[r²SCAN] LiAlTcO4 [Imm2, orthorhombic]: formation enthalpy = -2.33 eV per atom